Computed values

According to r²SCAN, Li6WN4 [P42/nmc] (at 300 K) has a cubic forces at classical thermal displacements percent of harmonic of 17, a four phonon percent of heat carrying phonons scattering of 4 and a tunnelling percent of conductivity of 6. According to r²SCAN, Ca3TaN3 [Cmcm, no. 63] (for T = 300 K) has a cubic forces at classical thermal displacements percent of harmonic of 16, a four phonon percent of heat carrying phonons scattering of 9 and a tunnelling percent of conductivity of 4.